Calculated properties

Ta<sub>2</sub>TiPt<sub>2</sub>Se<sub>10</sub> [P1, #1], neutral platinum vacancy (V<sub>Pt</sub>) (site 1 of 2), 30-atom cell, from the pure elements / rVV10 / ΔE<sub>f</sub>: 2.1 eV